- reaction Ru(CH2CHCHCH2)(PhEt)* + O* → Ru(CH2CHCHCH)(PhEt)* + OH* on Ru(0001), PhEt: ethylbenzene: harmonic transition-state theory on optB88-vdW//rev-vdW-DF2 (remark: the same calculation in rev-vdW-DF2 missed its lab check on barriers) log10 of the site-normalized forward rate constant in s⁻¹ at unit coverages, 200 °C -3.1, log10 of the site-normalized forward rate constant in s⁻¹ at unit coverages, 300 °C -0.4, log10 of the site-normalized forward rate constant in s⁻¹ at unit coverages, 400 °C 1.6, log10 of the backward rate constant in site⁻¹ s⁻¹ at 300 °C and unit coverages -2.3
- loss of one H atom from adsorbed SiH4 to the Mo(110) surface, leaving SiH3* and H*, at a bromine precoverage of 3.6 atoms per nm², 1.12 nm² of surface per periodic cell: harmonic transition-state theory on r2SCAN+rVV10//rev-vdW-DF2 (remark: the same calculation in rev-vdW-DF2 missed its lab check on clean surfaces' barriers; an adsorbed state may be short-lived; it may split as it lands) base-10 logarithm of the forward reaction rate constant in s⁻¹ at 200 °C 12.3, base-10 logarithm of the forward reaction rate constant in s⁻¹ at 300 °C 12.4, base-10 logarithm of the forward reaction rate constant in s⁻¹ at 400 °C 12.5
- the reaction CH2C(O)CHC(CH)O* → CH2C(O)CHCO* + CH* on Rh(111): harmonic transition-state theory on optB88-vdW//rev-vdW-DF2 (remark: the same calculation in rev-vdW-DF2 missed its lab check on barriers) base-10 logarithm of the forward reaction rate constant in s⁻¹ at 200 °C 7.0, base-10 logarithm of the forward reaction rate constant in s⁻¹ at 300 °C 8.1, base-10 logarithm of the forward reaction rate constant in s⁻¹ at 400 °C 8.8, log10 of the backward rate constant in site⁻¹ s⁻¹ at 300 °C and unit coverages 2.9
- the reaction TiI4* → TiI3* + I* on Si-terminated C54-TiSi2(111) precovered with 17.6 Ti per nm², 1.36 nm² cell: harmonic transition-state theory on rev-vdW-DF2 (remark: this method missed its lab check on clean surfaces' barriers; an adsorbed state may be short-lived; it may split as it lands; may be too fast, as any rise to the separated fragments isn't counted) base-10 logarithm of the forward reaction rate constant in s⁻¹ at 200 °C 11.0, base-10 logarithm of the forward reaction rate constant in s⁻¹ at 300 °C 11.3, base-10 logarithm of the forward reaction rate constant in s⁻¹ at 400 °C 11.5
- reaction Mo(N(CH3)2)3(NH)* → Mo(N(CH3)2)3N* + H* on Mo/N-terminated β-Mo2N(001): harmonic transition-state theory on optB88-vdW//rev-vdW-DF2 (remark: the same calculation in rev-vdW-DF2 missed its lab check on barriers) base-10 logarithm of the forward reaction rate constant in s⁻¹ at 200 °C 4.5, base-10 logarithm of the forward reaction rate constant in s⁻¹ at 300 °C 6.1, base-10 logarithm of the forward reaction rate constant in s⁻¹ at 400 °C 7.2, log10 of the backward rate constant in site⁻¹ s⁻¹ at 300 °C and unit coverages 3.1
- conversion of surface-bound SiIOC(CH3)(CHC(CH3)(O)) to surface-bound SiOC(CH3)(CHC(CH3)(O)) plus one I adatom on the silicon-terminated (011) face of PtSi (b the shortest axis, c the longest): harmonic transition-state theory on rev-vdW-DF2 (remark: this method missed its lab check on barriers) base-10 logarithm of the forward reaction rate constant in s⁻¹ at 200 °C 9.5, base-10 logarithm of the forward reaction rate constant in s⁻¹ at 300 °C 10.0, base-10 logarithm of the forward reaction rate constant in s⁻¹ at 400 °C 10.4, log10 of the backward rate constant in site⁻¹ s⁻¹ at 300 °C and unit coverages 9.3
- *AlH3 → *AlH2 + *H over W(110): harmonic transition-state theory on rev-vdW-DF2 (remark: this method missed its lab check on barriers) base-10 logarithm of the forward reaction rate constant in s⁻¹ at 200 °C 12.8, base-10 logarithm of the forward reaction rate constant in s⁻¹ at 300 °C 12.8, base-10 logarithm of the forward reaction rate constant in s⁻¹ at 400 °C 12.8, log10 of the backward rate constant in site⁻¹ s⁻¹ at 300 °C and unit coverages 11.2, log10 of the reactive sticking coefficient at 300 °C 0.0
- the reaction CoH(PF3)* → Co(PF3)* + H* on Co/Si-terminated CoSi(100): harmonic transition-state theory on r2SCAN+rVV10//rev-vdW-DF2 (remark: the same calculation in rev-vdW-DF2 missed its lab check on barriers; the slab's lower magnetic state isn't used) base-10 logarithm of the forward reaction rate constant in s⁻¹ at 200 °C 7.9, base-10 logarithm of the forward reaction rate constant in s⁻¹ at 300 °C 8.9, base-10 logarithm of the forward reaction rate constant in s⁻¹ at 400 °C 9.6
- the reaction NiO(Cp)* → NiO* + (Cp)* on Ni(111): harmonic transition-state theory on optB88-vdW//rev-vdW-DF2 (remark: the same calculation in rev-vdW-DF2 missed its lab check on barriers) base-10 logarithm of the forward reaction rate constant in s⁻¹ at 200 °C 7.9, base-10 logarithm of the forward reaction rate constant in s⁻¹ at 300 °C 8.8, base-10 logarithm of the forward reaction rate constant in s⁻¹ at 400 °C 9.4, log10 of the backward rate constant in site⁻¹ s⁻¹ at 300 °C and unit coverages 10.4
- reaction Ti(CH3CH(CH3)O)2* → Ti(CH3CH(CH3)O)* + CH3CH(CH3)O* on N/Ti-terminated TiN(100): harmonic transition-state theory on rev-vdW-DF2 (remark: this method missed its lab check on barriers) base-10 logarithm of the forward reaction rate constant in s⁻¹ at 200 °C -9.9, base-10 logarithm of the forward reaction rate constant in s⁻¹ at 300 °C -6.0, base-10 logarithm of the forward reaction rate constant in s⁻¹ at 400 °C -3.2, log10 of the backward rate constant in site⁻¹ s⁻¹ at 300 °C and unit coverages 9.7
- the reaction AlH(N(CH3)2)2* → AlH(N(CH3)2)* + N(CH3)2* on Al-terminated RuAl(100): harmonic transition-state theory on RPBE//rev-vdW-DF2 base-10 logarithm of the forward reaction rate constant in s⁻¹ at 200 °C 0.3, base-10 logarithm of the forward reaction rate constant in s⁻¹ at 300 °C 2.7, base-10 logarithm of the forward reaction rate constant in s⁻¹ at 400 °C 4.3, log10 of the backward rate constant in site⁻¹ s⁻¹ at 300 °C and unit coverages 8.6, log10 of the reactive sticking coefficient at 300 °C -0.9
- reaction Ir(acac)3* + H* → Ir(acac)2* + Hacac* on Ir(211), Hacac: acetylacetone (enol), acac: acetylacetonate: harmonic transition-state theory on RPBE//rev-vdW-DF2 (remark: the path may rise further; only an estimate, as no saddle converged) log10 of the site-normalized forward rate constant in s⁻¹ at unit coverages, 200 °C -12.1, log10 of the site-normalized forward rate constant in s⁻¹ at unit coverages, 300 °C -7.5, log10 of the site-normalized forward rate constant in s⁻¹ at unit coverages, 400 °C -4.3, log10 of the backward rate constant in site⁻¹ s⁻¹ at 300 °C and unit coverages -23.6
- the reaction CH* → C* + H* on Al/Sc-terminated Al3Sc(111) precovered with 13.8 Al per nm², 1.16 nm² cell: harmonic transition-state theory on RPBE//rev-vdW-DF2 base-10 logarithm of the forward reaction rate constant in s⁻¹ at 200 °C -2.2, base-10 logarithm of the forward reaction rate constant in s⁻¹ at 300 °C 0.5, base-10 logarithm of the forward reaction rate constant in s⁻¹ at 400 °C 2.5, log10 of the backward rate constant in site⁻¹ s⁻¹ at 300 °C and unit coverages 6.6
- CH3CH2CH_ads → CH3CH2C_ads + H_ads on silicon-terminated NiSi2(111): harmonic transition-state theory on rev-vdW-DF2 (remark: this method missed its lab check on barriers) base-10 logarithm of the forward reaction rate constant in s⁻¹ at 200 °C -1.7, base-10 logarithm of the forward reaction rate constant in s⁻¹ at 300 °C 1.0, base-10 logarithm of the forward reaction rate constant in s⁻¹ at 400 °C 2.9, log10 of the backward rate constant in site⁻¹ s⁻¹ at 300 °C and unit coverages 5.1
- scission of surface-bound CH3NC(CH3)(O)O into surface-bound CH3C(O)O and CH3N on Cu(111): harmonic transition-state theory on RPBE//rev-vdW-DF2 base-10 logarithm of the forward reaction rate constant in s⁻¹ at 200 °C 11.0, base-10 logarithm of the forward reaction rate constant in s⁻¹ at 300 °C 11.5, base-10 logarithm of the forward reaction rate constant in s⁻¹ at 400 °C 11.8, log10 of the backward rate constant in site⁻¹ s⁻¹ at 300 °C and unit coverages -6.2
- Al(CH3)2BrCl_ads → Al(CH3)2Br_ads + Cl_ads on aluminum-terminated Al3Ta(110): harmonic transition-state theory on RPBE//rev-vdW-DF2 (remark: an earlier saddle may be higher) base-10 logarithm of the forward reaction rate constant in s⁻¹ at 200 °C 5.1, base-10 logarithm of the forward reaction rate constant in s⁻¹ at 300 °C 6.4, base-10 logarithm of the forward reaction rate constant in s⁻¹ at 400 °C 7.4, log10 of the backward rate constant in site⁻¹ s⁻¹ at 300 °C and unit coverages 6.9